| Compound | System | Functional | Remark | EB(In 3d) − ⟨EB(In 3d, defect-free film)⟩ [eV] |
|---|---|---|---|---|
| amorphous In-Ga-Zn-O (In:Ga:Zn = 2:1:3) | In atom (neighbours O at 2.15, 2.18, 2.20 and 2.21 Å; H at 1.74 Å; nearest metal Zn at 3.00 Å; 1.74 Å from the defect) at an O vacancy holding two H (charge 0; as two H on metals; the missing O was bonded to 4 In; nearest metals In at 2.2 Å, In at 2.3 Å, In at 2.4 Å, In at 2.8 Å and Zn at 3.0 Å) | HSE06 ΔSCF on r²SCAN geometries | not checked against measurements; a learned potential made the glass | -0.03 |